Simulation summary

compound	space group	case	method	remark	result	measured
Hf$_{2}$InP	P6$_{3}$/mmc, hexagonal	-	hybrid DFT (HSE06)	-	calculated bandgap energy 0.00 eV	-
r-boron nitride	R3m, rhombohedral	at 1.5 GPa	optB88-vdW	-	electron effective mass 0.50 m₀	-
ordered SnSe$_{0.25}$S$_{0.75}$Te	Cm, monoclinic	-	TM	-	density of states within about 0.4 eV of the Fermi energy 0.215 states/eV per atom	-
Co4P6N12S	I-43m	-	DFT (LDA)	not the ground state	calculated bandgap energy 0.00 eV	-
Sn$_{2}$Se$_{3}$ (tin sesquiselenide)	R$\bar{3}$m, rhombohedral	-	r2SCAN+rVV10	-	a-axis lattice constant 3.990 Å; lattice parameter c 28.29 Å; D$_{calc}$ 6.060 g/cc; ⟨d$_{NN}$⟩ 2.777 Å	-
Ta2B	I4/mcm	+3% biaxial strain in the (001) plane	DFT-PBEsol	-	calculated bandgap energy 0.00 eV	unstrained Ta2B (C16 (Al2Cu type), I4/mcm): band gap = 0 eV (a metal, no gap)
MnAu2Ag6	P-1	+2% uniaxial strain along [100]	DFT-PBEsol	-	V/N 16.5 Å³ per atom	-
YGe2	I41/amd	-	PET-OMat-S (machine-learned potential)	-	incompressibility 66 GPa	-
TlGeP	P3m1, trigonal	-	DFT (r2SCAN)	-	D$_{calc}$ 6.563 g/cc; ⟨d$_{NN}$⟩ 2.491 Å; a-axis lattice constant 4.177 Å; lattice parameter c 10.32 Å; average distance from the Tl site to its 4 nearest neighbors 2.608 Å	-
GaS (gallium(II) sulfide)	R$\bar{3}$m, rhombohedral	-	r2SCAN+D3(BJ)	-	electron effective mass 0.51 m₀	-
Mg$_{3}$Cd$_{2}$HgSe$_{6}$	P3m1, trigonal	-	SG4	-	orientationally averaged effective hole mass (harmonic average) 0.291 m₀; G$_{H}$ 13.57 GPa; polycrystalline Young's modulus (Hill) 37.29 GPa; elastic tensor component C$_{11}$ 69.23 GPa; elastic tensor component C$_{12}$ 43.12 GPa	-
half-Heusler titanium nickel tin	-	-	BLYP	-	G$_{H}$ 65.40 GPa; polycrystalline Young's modulus (Hill) 166.6 GPa; elastic tensor component C$_{11}$ 207.6 GPa; elastic tensor component C$_{12}$ 79.94 GPa; elastic tensor component C$_{44}$ 66.45 GPa	shear modulus = 67.5 GPa (half-Heusler, isotropic polycrystal, printed as c44, RUS), Young's modulus = 171.6 GPa (half-Heusler, polycrystal, hot-pressed, RUS)
BP (boron phosphide)	P6$_{3}$/mmc, hexagonal	-0.75% biaxial strain in the (0001) plane	rev-vdW-DF2	-	calculated bandgap energy 0.58 eV	unstrained BP (phase not stated): band gap = 2.1 eV (indirect, approximate)
YSeCl	Pmmn, orthorhombic	-	vdW-DF-C09	doubtful	electron effective mass 0.62 m₀	-
ZrTiN2	Cm	-	hybrid DFT (HSE06)	doubtful: it includes the strain energy of another functional's geometry	energy difference ΔE with respect to the C2 ordered configuration -9.361 meV/atom	-
Pb$_{2}$HgO$_{2}$Cl$_{2}$	C2/m, monoclinic	-	SCAN	-	absorption edge at α = 10 μm⁻¹ 3.429 eV; reflectivity at 589 nm 17.30 %; n at 589 nm 2.424; extinction coefficient k at 589 nm 0.000; n at 193 nm 2.240; extinction coefficient k at 193 nm 1.350	-